Computed values

GaAlNP [Pmm2]
functional: DFT-LDA
remark: doubtful
density of states N(E) averaged over approximately EF ± 0.2 eV: 0.041 states/eV per atom